DFT results

compound; space group; theory; electronic density of states near the Fermi level (within about 0.2 eV) [states/eV per atom]
TiVMoCo; F-43m; HISS; 0.222